Calculated properties

Formula, Symmetry, Case, Theory, Remark, Result
Cd2Mg2S5Zn, "P1, No. 1", "55% unlike-species pairs, P1 ordering", hybrid DFT (HSE06), -, enthalpy of formation -1.10 eV per atom
K2NiF4-type CrO4Sr2, -, parallel magnetic moments, hybrid DFT (HSE06), -, net magnetization 0.29 μ_B/atom
LaFCl2, R3m, +1% uniaxial strain along [1-100], HSE06+D3, -, computed band gap Eg 5.96 eV
Co3Rh5, "P4/mmm, No. 123", -, GAM, doubtful, average volume per atom 13.5 Å3/atom
GeS6Sn2, "P-3m1, No. 164", at the lattice parameters of Sn2GeSe6, hybrid DFT (HSE06), -, computed minimum direct band gap 1.459 eV
Si2GeC3, Cm, -, DFT (PBEsol), -, hole effective mass mh* harmonically averaged over directions 0.618 m_e
BiIn2O8Sb, "Immm, No. 71", -, DFT (PBEsol), -, bulk modulus B 160 GPa
Zn3HgSe4, Fmm2, Amm2 order, SevenNet-0 (machine-learned potential), -, GH 17.51 GPa; Hill-averaged Young's modulus 47.19 GPa; highest zone-center phonon frequency of the computed cell 201.2 cm⁻¹; relative energy vs. Pmm2 ordering -0.761 meV atom⁻¹; Poisson's ratio νH in the Hill approximation 0.348; vL (polycrystal) 3.584 km/s
Au3C6IrKN6, "P312, No. 149", -, DFT (PBEsol), -, density of states N(E) averaged over approximately EF ± 0.4 eV 0.214 states/eV per atom
AlNi4W, "F-43m, No. 216", -, DFT (r2SCAN), doubtful; without LO-TO splitting, ω_max(Γ) 448 cm⁻¹
Mg4SeTe4Zn, "I-4m2, No. 119", -, PET-OMAD-S (machine-learned potential), -, elastic stiffness coefficient c44 16.68 GPa; Poisson's ratio νH in the Hill approximation 0.351; vL (polycrystal) 3.695 km/s; polycrystalline transverse sound velocity 1.768 km/s; Debye temperature from elastic wave velocities 189.0 K
Ag2Ca3Ir2N2Sr, "Pmna, No. 53", -, DFT (PBEsol), -, density of states N(E) averaged over approximately EF ± 0.4 eV 0.380 states/eV per atom; GH 44.81 GPa; Hill-averaged Young's modulus 114.3 GPa; highest zone-center phonon frequency of the computed cell 920.7 cm⁻¹; relative energy vs. Fmmm ordering -4.261 meV atom⁻¹; Poisson's ratio νH in the Hill approximation 0.276
Ag3BiKRb2Sb, "R3m, No. 160", -, WC, doubtful: it includes the strain energy of another functional's geometry, enthalpy of formation -0.26 eV per atom
Ag2Ba2O2S2Zn, "I4/mmm, No. 139", -, LDA+U, -, computed minimum direct band gap 0.921 eV
CoNi2W, "I4/mmm, No. 139", -, DFT (PBEsol), without LO-TO splitting, ω_max(Γ) 278 cm⁻¹
Ti2Co4CuRh, P4/mmm, at 7.5 GPa, DFT (r2SCAN), doubtful, average volume per atom 11.8 Å3/atom